DFT results

Task: estimate the DFT-PBEsol result for double perovskite strontium aluminum tantalate in No. 225 ((110) biaxial strain, ε_∥ = +3%, ε_⊥ = 0).
Answer: static dielectric constant 40.0
When unstrained Sr2AlTaO6 (Fm-3m) is measured, the static permittivity is 12.